Calculated properties

According to r2SCAN+D3(BJ), TaV3Pt4 (space group Fmm2, orthorhombic) has a N(E) within ~0.4 eV of EF of 0.875 states/eV per atom and a mixing energy relative to VPt and TaPt in the Pmma structure of 2.259 meV per atom.
According to PET-MAD-S 1.6 (machine-learned potential), Ag5PdAl9 (space group R3, rhombohedral) has an arithmetic mean of the Voigt and Reuss shear moduli of 37.49 GPa, a Young's modulus (Voigt–Reuss–Hill average) of 99.27 GPa, a max. Γ phonon freq. (computed cell) of 323.9 cm-1, a mixing energy relative to Ag2Al3 and Pd2Al3 in the P-3m1 structure of -9.047 meV per atom, a Poisson's ratio (Voigt–Reuss–Hill average) of 0.324 and a longitudinal wave speed cL in a polycrystal of 5.044 km/s.